Calculated properties

Compound & Space group & Case & Functional & Result \\
\hline
cadmium(II) telluride (110) surface & Pbca, no. 61 & slab thickness = 9.0 Å & r2SCAN & surface energy σ 0.31 J/m2 \\
RuBe2 (10-10) surface & P63/mmc, no. 194 & slab thickness = 7.5 Å & r2SCAN & density of states within about 0.2 eV of the Fermi energy 0.671 states/eV per atom \\